PW91 run on NbWS4 (space group Pm, monoclinic), freestanding sheet, 2 layers thick finished: DOS near EF (about ±0.2 eV) = 0.483 states/eV per atom
revPBE run on MoW3S8, freestanding sheet (remark: doubtful: it includes the strain energy of another functional's geometry) finished: ΔE_mix vs. isostructural 2D WS2 and 2D MoS2 = -1.277 meV/atom
r2SCAN+rVV10 run on (010) In3AlGaP5 surface (space group Cm, monoclinic), 8.1 Å thick finished: valence band maximum below the vacuum level = 5.6 eV
PBE run on Be4CuZn (space group F-43m, cubic), Pt_{Cu} defect, with 25% platinum finished: DOS near EF (about ±0.4 eV) = 0.137 states/eV per atom
rigid-ion Morse (force field) run on Al4GeO8 (space group C2/m, monoclinic) finished: V/N = 10 Å³/atom
LDA run on (11-20) InGaAl3As5 surface (space group R3m, rhombohedral), 6.2 Å thick (remark: doubtful: it includes the strain energy of another functional's geometry) finished: surface energy per unit area = 0.8 J m⁻²
r²SCAN run on (100) RuGeS surface (space group Pmn21, orthorhombic), 4.5 Å thick finished: E_vac − EF = 4.5 eV
RPBE run on C49 TiSi2 finished: DOS near EF (about ±0.2 eV) = 0.272 states/eV per atom
r²SCAN run on R8 Si (space group R-3), (11-20) surface, 11.7 Å film, hydrogen-capped finished: E_surf with the bulk solid and H2 molecules as reference states = 0.063 J m⁻²
r2SCANh+D4 run on wurtzite ZnO (space group P63mc) finished: theoretical minimum direct energy gap = 2.059 eV [experiment: band gap 3.44 eV (0 K)]
PBEsol run on hexagonal La2O3, neutral Vac_{O} defect (6-fold site), 30-atom supercell, La-rich conditions finished: defect formation energy = 0.6 eV
PBEsol run on (11-20) delafossite CuInO2 surface (space group R-3m, rhombohedral), 5.0 Å thick finished: conduction band minimum below the vacuum level = 4.3 eV
GFN1-xTB (tight binding) run on Co2NiRuSi8 (space group P4/mmm, tetragonal) (remark: doubtful: it relaxed to a cell whose proportions differ from the given one's by over 8%) finished: Voigt–Reuss–Hill shear modulus = 27.27 GPa, aggregate Young's modulus Y (VRH) = 76.51 GPa, maximum zone-centre phonon frequency ω_max of the modelled cell = 409.1 cm⁻¹, excess enthalpy over a mechanical mixture of Pm-3m Ni3RuSi8 and Pm-3m Co3RuSi8 = -14.43 meV/atom, Voigt-Reuss-Hill Poisson ratio ν_VRH = 0.403, longitudinal acoustic velocity (polycrystalline average) = 5.961 km/s
PBE+U run on InCr3O4Cl4 (space group Fmm2, orthorhombic), freestanding sheet, 1-layer-thick film finished: highest spin moment of any atom = 2.957 μB
PBEsol+SOC run on WGeSi (space group Cmcm) (remark: doubtful) finished: DOS near EF (about ±0.2 eV) = 0.139 states/eV per atom
PBEsol run on Te2Se (space group C2), (100) surface, 10.8 Å film finished: average nearest-neighbor distance = 2.646 angstrom, separation of the film's two opposite outermost atomic planes = 9.191 angstrom, shortest interatomic distance = 2.590 angstrom
r²SCAN run on PbSbAsO6 (space group P312, trigonal) finished: average electron effective mass = 0.38 m_0
PBE run on (100) RbAuO2 surface (space group Cmcm, orthorhombic), 7.1 Å thick finished: valence band maximum below the vacuum level = 3.7 eV
PBEsol run on YCu (space group Pm-3m, cubic) finished: length of lattice vector a = 3.423 angstrom [experiment: a = 3.476 Å (CsCl type, 298 K)]
LDA run on CdAl2S4 (space group I-4, tetragonal) finished: length of lattice vector a = 5.448 angstrom, cell length c = 10.09 angstrom [experiment: a = 5.564, c = 10.32 Å (thiogallate)]
optB86b-vdW+U run on (110) zinc-blende CuI surface, 6.3 Å thick (remark: doubtful: it includes the strain energy of another functional's geometry) finished: surface energy per unit area = 0.3 J m⁻²
r²SCAN run on CoNiAl2, film with its surfaces parallel to the (110) planes, ≈10 Å thick, Al → Mn substitution at the outermost Al sites finished: DOS near EF (about ±0.2 eV) = 0.520 states/eV per atom, near-EF spin polarization = -15.61 %, highest spin moment of any atom = 3.759 μB
PBEsol run on (001) HfTa2C3 surface (space group Immm, orthorhombic), 4.8 Å thick finished: DOS near EF (about ±0.2 eV) = 0.665 states/eV per atom
revPBE run on TaMo (space group Cmmm, orthorhombic) finished: DOS near EF (about ±0.4 eV) = 0.703 states/eV per atom
PBE run on VCrPt4 (space group C2/m, monoclinic) (remark: not the ground state) finished: formation energy from the elements = -0.4 eV per atom
PBE run on MnWO4 (space group P2/c), (001) surface, 7.5 Å film finished: conduction band minimum below the vacuum level = 4.2 eV
r²SCAN run on AlBN2 (space group Pmc21, orthorhombic) finished: V/N = 8 Å³/atom
PET-OMat-S (machine-learned potential) run on YAgAu3In (space group R3m) finished: maximum zone-centre phonon frequency ω_max of the modelled cell = 215.0 cm⁻¹
PBEsol run on (001) PtGa surface (space group P213, cubic), 5.0 Å thick (remark: doubtful: it includes the strain energy of another functional's geometry) finished: surface energy per unit area = 1.3 J m⁻²
PBEsol run on (110) LiInO2 surface (space group I41/amd, tetragonal), 6.1 Å thick finished: valence band maximum below the vacuum level = 5.5 eV
PBEsol run on Ga2TaNbO8 (space group I-42d, tetragonal) finished: bulk modulus = 182 GPa
PBE run on SnGeSiN4 (space group P21/m, monoclinic), Ga_{Sn} defect, substituted fraction x = 1/4 (remark: doubtful: the moment doesn't fit the electron count, so bands are partly filled on this k-mesh) finished: net magnetic moment of the simulation cell (spin only) = 0.779 μB, highest spin moment of any atom = 0.149 μB